At the PBEsol level, a neutral Pt-on-Ge antisite (site 2 of 3) in Ba<sub>2</sub>Pt<sub>3</sub>CuGe<sub>4</sub> [P-4m2, tetragonal] (supercell size: 30 atoms, reference: pure elements) shows a defect formation energy of 1.1 eV.

According to LDA, VCo<sub>6</sub>Ge<sub>6</sub> [P6/mmm, hexagonal] has a theoretical band gap of 0.0 eV.

According to PET-MAD-S 1.6 (machine-learned potential), the (010) face of ZrSSe [Pnma, orthorhombic] (5.8-Å-thick slab) has a surface energy of 1.0 J/m².

At the HSE06 level, YSc<sub>2</sub>N<sub>3</sub> [P4/nmm, tetragonal] shows a theoretical smallest direct gap of 0.977 eV.

According to r2SCAN, Pb<sub>2</sub>CdSeTe<sub>2</sub> [P3m1, trigonal] has a hole mass (harmonic mean over directions) of 0.535 m_e.

At the PBEsol level, C at the P position in LaCo<sub>2</sub>SiP [I4mm, tetragonal] (1 in every 5 substituted) shows a substitution energy of 2.9 eV.

At the r2SCAN+rVV10 level, GeAs<sub>2</sub>Te<sub>4</sub> [R-3m, rhombohedral] shows a theoretical widest gap near the Fermi level of 0.339 eV and a theoretical gap between filled and empty levels of 0.339 eV.

According to PBEsol, a (100) slab of PdNi<sub>4</sub> (slab thickness ca. 7 Å, Miller indices {211} in the underlying cubic lattice, Co substitution at the outermost Ni positions) has a net moment of 0.8 μB per atom.

According to r2SCAN, a 2D form of YHBrI (remark: doubtful) has an electron affinity of 2.5 eV.

At the r2SCAN+D3(BJ) level, YbSi3 [I4/mmm] shows a density of states within about 0.4 eV of the Fermi level of 0.728 states/eV per atom.

According to r2SCAN, a (110) slab of RhPtPd<sub>2</sub>Ga<sub>2</sub> (~7 Å thick, indexed on the ordered crystal's axes, outermost Ga replaced by Al) has a work function of 4.7 eV.

According to r2SCAN, the (001) face of PdAuBi<sub>4</sub> [P2<sub>1</sub>/c, monoclinic] (10.2-Å-thick slab) has a work function of 4.0 eV.

At the HSE12 level, the (110) face of Ba<sub>2</sub>PoMnO<sub>6</sub> [Fm-3m, cubic] (5.8-Å-thick slab) (remark: not the ground state) shows a theoretical band gap of 3.5 eV.

At the HSE12 level, the (10-11) surface of LaYO3 [P6/mmm] (8.1 Å film) shows an electron affinity of 1.0 eV.

According to r2SCAN+SOC, TaNbGe [Pnma, orthorhombic] has an energy of formation of -0.5 eV per atom.

According to HSE06, the (110) face of CoPt<sub>3</sub> [Pmmm, orthorhombic] (4.4-Å-thick slab) has a work function of 5.4 eV.